DFT results

crystal, space group, theory, result
Ba2UNiO6 (barium uranium nickel oxide), Fm-3m, PBEsol+U, highest spin magnetic moment among all atomic sites 1.435 Bohr magnetons
Al5GaAs3Sb3, Cm, r2SCAN, a 21.79 angstrom; unit cell dimension b 4.191 angstrom; unit-cell edge length c 7.254 angstrom